| compound | system | functional | remark | result |
|---|---|---|---|---|
| short-circuited Ru(0001)/Hf0.5Zr0.5O2(111)/Ru(0001) capacitor with a polar Pca2_1 film | 6-cation-layer film, cation-ordered, strained hcp Ru electrodes matching the film, abrupt single domain, cubic fluorite taken as zero polarization, Nb in place of Ru in the top electrode's first plane, the top interface at the head of P | TASK on r2SCAN+rVV10 geometries | not checked against measurements; the film became distorted at an interface | normal component of the electric field within the film (negative if directed against the polarisation) -4.3 MV/cm |
| MFM capacitor at V = 0 (film: Pca21 Hf0.5Zr0.5O2 (001), both electrodes: TiN (111) with Ti termination) | 8 cation planes thick, ordered alloy, rock-salt TiN strained to fit the film, abrupt single-domain model, polarization counted from cubic fluorite, with Ta in place of all the outermost cations and 1/2 O added for each outermost cation at its top interface, polarized away from the top interface | PBEsol on r2SCAN+rVV10 geometries | not checked against measurements; the film became distorted at an interface | normal component of the electric field within the film (negative if directed against the polarisation) -4.8 MV/cm |
| wurtzite Al0.67Sc0.33N(0001) capacitor with short-circuited Pt(111) electrodes | thickness 8 cation planes, zigzag-ordered alloy, fcc Pt electrode strained to the film, abrupt single-domain model, top-interface electrode layer adjacent to the film made entirely of Mo, polarization oriented toward the top interface | r2SCAN+rVV10 | not checked against measurements; an electrode reconstructed | normal component of the electric field within the film (negative if directed against the polarisation) -1.8 MV/cm |
| short-circuit capacitor model of (001) Hf0.5Zr0.5O2 in the monoclinic P21/c structure, contacted on both sides by RuO2(100) with O termination | 8 cation planes thick, ordered alloy, clamped to the polar phase's lattice, twofold axis a along the polar phase's long axis, rutile RuO2 strained to fit the film, abrupt single-domain model | PBEsol on r2SCAN+rVV10 geometries | not checked against measurements | strength of the electric field in the film perpendicular to its plane 0.0 MV/cm |
| wurtzite Ga0.67Sc0.33N(0001) capacitor with short-circuited W(110) electrodes | film 8 cation planes thick with zigzag-chain ordering of the minority cation, bcc W electrode strained to the film's in-plane lattice, monodomain | RPBE on r2SCAN+rVV10 geometries | not checked against measurements; an interface reacted | normal component of the electric field within the film (negative if directed against the polarisation) 3.5 MV/cm |
| short-circuited Au(110)/Hf0.5Zr0.5O2(001)/Au(110) capacitor with a polar Pca2_1 film | 8 cation layers, ordered cation arrangement, fcc gold pseudomorphic to the film, single ferroelectric domain, abrupt junctions, P relative to centrosymmetric cubic fluorite | PBEsol on r2SCAN+rVV10 geometries | not checked against measurements; the electrode is strained by up to 6.0%; an electrode reconstructed | normal component of the electric field within the film (negative if directed against the polarisation) 0.4 MV/cm |
| tetragonal BaTiO3(001) thin film (space group P4mm) with platinum (001) top and bottom electrodes shorted together | N = 17 cation planes, BaO-terminated, fcc Pt with the film's in-plane lattice constant, sharp-interface single-domain model, Pb on all terminal cation sites of the top interface, P oriented from the bottom interface toward the top | TASK on r2SCAN+rVV10 geometries | not checked against measurements | normal component of the electric field within the film (negative if directed against the polarisation) -0.1 MV/cm |
| short-circuited W(110)/HfO2(001)/W(110) capacitor with a polar Pca2_1 film | 8 cation planes thick, bcc W strained to fit the film, abrupt single-domain model, polarization counted from cubic fluorite, with 1/2 O added for each outermost cation at its top interface, polarized away from the top interface | PBEsol on r2SCAN+rVV10 geometries | not checked against measurements | normal component of the electric field within the film (negative if directed against the polarisation) 1.8 MV/cm |
| a shorted capacitor of polar (Pca21) Hf0.5Zr0.5O2 (001) between Nb-ended NbN(111) electrodes | 8 cation planes thick, ordered alloy, rock-salt NbN strained to fit the film, abrupt single-domain model, polarization counted from cubic fluorite | r2SCAN+rVV10 | not checked against measurements; an electrode reconstructed | normal component of the electric field within the film (negative if directed against the polarisation) -3.3 MV/cm |
| short-circuited Ru(0001)/HfO2(111)/Ru(0001) capacitor with a polar Pca2_1 film | 6 cation planes thick, hcp Ru strained to fit the film, abrupt single-domain model, polarization counted from cubic fluorite, with 1 O removed for each outermost cation at its top interface, polarized toward the top interface | r2SCAN+rVV10 | not checked against measurements | normal component of the electric field within the film (negative if directed against the polarisation) -2.6 MV/cm |
| Al(001) top electrode / P4mm BaTiO3(001) / SrO-terminated SrRuO3(001) bottom electrode stack under short-circuit conditions | 17 cation planes terminated by TiO2, cubic perovskite SrRuO3 and fcc Al electrodes strained to the film, abrupt, single domain, P pointing away from the top electrode after spontaneous back-switching from the opposite direction | RPBE on r2SCAN+rVV10 geometries | not checked against measurements; an electrode reconstructed; carriers spilled into the film in r2SCAN+rVV10, so barriers and fields reflect a pinned band edge, not the interface | normal component of the electric field within the film (negative if directed against the polarisation) 1.1 MV/cm |
| a shorted capacitor of wurtzite AlN (0001) between Ru(0001) electrodes | 8 cation planes thick, hcp Ru strained to fit the film, abrupt single-domain model, with 1/3 N added for each outermost cation at its top interface, polarized toward the top interface | PBEsol on r2SCAN+rVV10 geometries | not checked against measurements | normal component of the electric field within the film (negative if directed against the polarisation) -0.4 MV/cm |